Within r²SCAN, CsGaSe<sub>2</sub>-mC16 (at the lattice parameters of CsAlSe<sub>2</sub>) is found to have a lowest zone-center optical phonon frequency (negative if imaginary) of 29.92 cm^-1, a relative permittivity ε<sub>r</sub> (electronic contribution, averaged over directions) of 3.973 and a mean long-wavelength refractive index of 1.993.